Computed values

r²SCAN run on Hf₃Zr₂C₄N [R3̄m, rhombohedral], O replacing N, on 1 of 4 sublattice sites finished: substitution energy E_sub = -1.82 eV
PBEsol run on (100) ThFe₂Si₂ surface [I4/mmm, tetragonal], t_film = 6.0 Å finished: magnetization M = 0.23 μB/atom